Computed values

the gas-phase dissociative ionization e⁻ + AlMe(OEt) → AlMe + OEt⁺ (rearranged) + 2 e⁻
functional: ωB97M-V//ωB97X-D3(BJ)
remark: not checked against measurements
thermochemical threshold energy at 0 K: 9.44 eV